Calculated properties

free-standing Hf0.5Zr0.5O2 slab (parent phase: tetragonal P42/nmc, orientation: (112), cation layers: 8), indices based on a 3.6 × 3.6 × 5.2 Å unit cell, layered Hf/Zr ordering, 2 adsorbed H2O per face, 37 Å² surface cell
functional: r2SCAN+rVV10
remark: not checked against measurements; it may have no barrier to the lower form; sensitive to the arrangement of H; only metastable
percentage change from bulk in the separation of cation layers 7 and 8 (labelled from the surface whose vacuum level is higher): -7.8 %